Q: What does DFT (r2SCAN) give for AlLaPd in #57?
A: The color coordinate L* is 80, the CIELAB a* is 0.00, the CIELAB yellow-blue coordinate b* is 7 and the metric chroma C*_ab is 7.

Task: estimate the DFT (r2SCAN) result for Ca2Pd4Sb3Sn in #115.
Answer: color coordinate L* 76, CIELAB a* 4, CIELAB yellow-blue coordinate b* 29 and metric chroma C*_ab 29